First-principles data

cubic Au16LaY15 (Fm-3m) by r²SCAN => volume per atom 23 Å³/atom